DFT results

When bulk C (diamond, Fd-3m) is measured, the band gap is 5.5 eV (298 K). At the DFT-HSE06 level, a (111)-oriented surface of diamond (C) (8.2 Å film, hydrogen-capped) shows a theoretical E_gap of 3.5 eV.